With r2SCAN, we obtain for InGa2P2Sb (Imm2) (+1.5% biaxial strain in the (010) plane) a first-shell Sb bond distance (max.) of 2.773 Å and a (010) out-of-plane strain of -0.776 %.
Calculations on triclinic BaSbH (P1) (biaxial ε_∥ = +1.5%, (010) plane) with PBEsol yield a first-shell Sb bond distance (max.) of 2.942 Å and a (010) out-of-plane strain of -1.215 %.